* bare α-Al2O3(1-102), Cl atom (bonded to Hf, and to Al of the surface; one of 3 alike) of intact adsorbed HfCl4, coverage 0.82 per nm²: r²SCAN+rVV10 bonded Cl–Hf distance 2.46 angstrom, Cl(adsorbate)-Al(surface) bond distance 2.35 angstrom, height above the topmost non-hydrogen atom of the adsorbate-free surface 2.0 angstrom
* β-Si3N4(0001) with 6.0 NH2 and 6.0 NH per nm², Cl atom (in a molecule with no bond to the surface; bonded to Hf; one of 2 alike) of intact adsorbed HfCp2Cl2, coverage 0.67 per nm²: r²SCAN+rVV10 bonded Cl–Hf distance 2.39 angstrom, height above the topmost non-hydrogen atom of the adsorbate-free surface 6.2 angstrom